When a Hf atom (bonded to 5 O at 1.98 to 2.48 Å; 1.9 Å from the defect's centre; 0.8 Å into the amorphous SiO2 from the SiO2/Hf0.5Zr0.5O2 interface nearest the channel's lower face) at an O vacancy (charge 0; 0.1 Å into the amorphous SiO2 from the SiO2/Hf0.5Zr0.5O2 interface nearest the channel's lower face) in a stack of Hf0.5Zr0.5O2/SiO2 on Si(001) is calculated with PBEsol ΔSCF on HSE06 geometries (remark: atoms' shifts narrowly missed their lab check; one small model of the interface; a final state kept from drawing electrons into an empty level; the frozen core made Hf's shifts 21% too large in test molecules; includes this model's interface dipole), the Hf 4f binding energy shift relative to the average inside the defect-free amorphous Hf0.5Zr0.5O2 is -0.36 eV, the hafnium 4f chemical shift excluding final-state screening, referred to the average photoemission line inside the amorphous Hf0.5Zr0.5O2 film without the defect is -0.19 eV and the screening contribution to the Hf 4f binding-energy shift with respect to the average inside the a-Hf0.5Zr0.5O2 without the defect is -0.17 eV. When a Hf atom (bonded to 6 O at 1.99 to 2.23 Å; 5.5 Å from the defect's centre; 1.0 Å into the amorphous HfO2 from the interface) at a Ga vacancy with added 2 H (charge -1; 4.0 Å into the amorphous InGaZnO4 from the interface) in a stack of amorphous HfO2 on amorphous InGaZnO4 is calculated with r2SCAN ΔSCF on HSE06 geometries (remark: atoms' shifts narrowly missed their lab check; one small model of the interface; includes a wider rearrangement of the stack; the passivant doesn't stay bonded at the defect; the frozen core made Hf's shifts 21% too large in test molecules), the Hf 4f chemical shift relative to the same atom in the absence of the defect is -0.83 eV. We ran r2SCAN ΔSCF on HSE06 geometries on a Hf atom (bonded to 5 O at 1.98 to 2.11 Å; 3.2 Å from the defect's centre; 1.0 Å into the amorphous HfO2 from the interface) at an O vacancy with added 2 H (charge +2; 1.4 Å into the amorphous InGaZn4O7 from the interface) in a stack of amorphous HfO2/amorphous InGaZn4O7 heterostructure (remark: atoms' shifts narrowly missed their lab check; one small model of the interface; includes a wider rearrangement of the stack; atoms move off their sites; the frozen core made Hf's shifts 21% too large in test molecules) and found that its Hf 4f chemical shift relative to the same atom in the absence of the defect is 0.04 eV. We ran HSE06 ΔSCF on a Hf atom (bonded to 6 O at 1.93 to 2.23 Å and 1 H at 2.10 Å; bonded to the added H; 1.3 Å into the monoclinic HfO2 from the interface) at interstitial H (charge -1; 0.5 Å into the amorphous SiO2 from the interface) in a stack of m-HfO2(001)/a-SiO2 heterostructure (remark: atoms' shifts narrowly missed their lab check; one small model of the interface; the frozen core made Hf's shifts 21% too large in test molecules) and found that its ΔBE of Hf 4f (reference: mean line inside monoclinic HfO2, defect absent) is -0.48 eV.